We ran r²SCAN molecular dynamics on one impact of a neutral 15 eV Ar atom on amorphous SiO2 with 1.4 free OH groups per nm² (incident along the normal, aimed at a point 0.1 Å from the middle of the widest gap between the top atoms, on a line that passes 0.78 Å from O 3.4 Å below the top and 1.48 Å from Si 3.7 Å below the top, slab at 0 K) (remark: the total energy wasn't well conserved; one trajectory, not a mean; a learned potential made the glass) and found that its greatest recoil energy of any of the slab's O atoms is 4.36 eV, its greatest recoil energy of any of the slab's Si atoms is 0.88 eV and its greatest recoil energy of any of the slab's H atoms is 0.07 eV.